First-principles data

1. Mg2Ga10B3N3P12 (P1, no. 1), close pair: DFT-r2SCAN (remark: doubtful) total magnetization of the cell 0.284 μB, maximum site-projected spin moment 0.058 μB
2. Ba4SnP (P4/mmm, no. 123), neutral P vacancy, 24-atom cell, from the pure elements: DFT-PBEsol formation enthalpy 3.10 eV
3. TiSnPtSe6 (P312), sheet, 2 layers: HISS+SOC calculated energy band gap 1.14 eV
4. ordered Ta5Ge2.5Si0.5 (I422, no. 97), Ge-site Ga (9-fold site), 5% Ga: DFT-PBEsol mean density of states in a window of roughly ±0.4 eV centred on EF 0.377 states/eV per atom
5. RhCu2Al3 (P4/mmm, no. 123), Al-site Si (next to 6 Al, 4 Cu and 4 Rh), 1 in 12: optB86b-vdW mean density of states in a window of roughly ±0.4 eV centred on EF 0.336 states/eV per atom
6. ZrP2O7 (001) (Pnnm, no. 58), 10.9 Å film: r2SCAN+rVV10 CBM depth below vacuum 5.16 eV
7. Ta2Se (P4/nmm, no. 129), Se-site N, 1 in 8: mBEEF mean density of states in a window of roughly ±0.4 eV centred on EF 0.482 states/eV per atom
8. Ba2Lu2O5 (Ima2, no. 46), neutral O vacancy (site 3 of 3), 36-atom cell: DFT-PBEsol calculated largest energy gap near the Fermi level 1.511 eV, calculated electronic gap between occupied and empty levels 0.778 eV